Compound & Symmetry & Case & Theory & Remark & net magnetic moment of the simulation cell (spin only) [Bohr magnetons] & Maximum local spin moment [Bohr magnetons] \\
\hline
Li2Mn3NbO8 & #12 & neutral O vacancy defect (next to 1 Li and 3 Mn), supercell size: 28 atoms & PBEsol+U & doubtful: the moment doesn't fit the electron count, so bands are partly filled on this k-mesh & 7.332 & 4.461 \\
ordered MoS1.5Te0.5 & #156 & neutral Mo vacancy defect (next to 3 S and 3 Te), supercell size: 24 atoms & vdW-DF & doubtful: the moment doesn't fit the electron count, so bands are partly filled on this k-mesh & 0.608 & 0.091 \\
MnSe & R-3m & neutral N interstitial, 28-atom cell & LDA & doubtful: the moment doesn't fit the electron count, so bands are partly filled on this k-mesh & 0.852 & 4.388 \\
hexagonal La2O3 & P-3m1 & neutral Cu interstitial, 30-atom cell & PBE & doubtful & 0.110 & 0.034 \\